First-principles data

According to PW91, a free-standing 2D crystal of BN [P-6m2, No. 187] (2L) has an electron band mass of 0.51 m_0.

According to LDA, a sheet of W3S4Se2 [Cm] (1 layer) (remark: doubtful) has an electron band mass of 0.63 m_0.

According to LDA, Ga3BAs4 [P-43m, No. 215] has an electron band mass of 0.24 m_0.

According to GGA-PBE, HgZn7Se7S [Pm, No. 6] has an electron band mass of 0.08 m_0.

According to GLLB-SC, a sheet of W3S5Se [Cm] (1 layer) has an electron band mass of 0.31 m_0.

According to GGA-PBEsol, ScTaO4 [Pc] has an electron band mass of 1.22 m_0.

According to PBE+D3(BJ), Hf2SnS2Se4 [Cm, No. 8] (remark: doubtful) has an electron band mass of 0.58 m_0.

At the GLLB-SC level, BeTe [F-43m, No. 216] shows an electron band mass of 0.35 m_0.

According to GGA-PBEsol, Zn3CdAs8 [C222] (remark: doubtful: the gap is so narrow that the bands may be inverted) has an electron band mass of 0.18 m_0.

At the LDA level, In4Se3S [Cm, No. 8] (remark: doubtful: the gap is so narrow that the bands may be inverted) shows an electron band mass of 0.05 m_0.

According to PW91, Cd4Mg2Zn2Se3Te5 [Pm, No. 6] has an electron band mass of 0.09 m_0.

According to GGA-PBEsol, Ba2PbZn3O6 [C2, No. 5] has an electron band mass of 0.61 m_0.

According to PBEsol+D3, Ga2TeS [R3m] has an electron band mass of 0.20 m_0.

According to optB86b-vdW, Sn9Pb3O16 [C222, No. 21] has an electron band mass of 0.27 m_0.

According to optB88-vdW, t-HfO2 has an electron band mass of 0.90 m_0.

According to optB88-vdW, SrZnOS [Cmcm, No. 63] has an electron band mass of 0.25 m_0.